| crystal | system | method | VBM depth below vacuum [eV] |
|---|---|---|---|
| MoS2 | two-dimensional crystal | GGA-PBEsol | 5.94 |
| VReS4 | two-dimensional crystal, uniaxial strain εxx = +3%, x ∥ shortest lattice vector | HSE | 6.06 |
| SnGePCl | two-dimensional crystal, +0.75% in-plane biaxial strain | GGA-PBE | 5.54 |
| MgAl2H8 | sheet | r²SCAN | 8.18 |